DFT results

| formula | space group | theory | superconducting Tc for a Coulomb pseudopotential of 0.10 [K] | superconducting Tc for a Coulomb pseudopotential of 0.16 [K] |
|---|---|---|---|---|
| NaPt₃B | P6/mmm | PBEsol + SOC | 0.00 | 0.00 |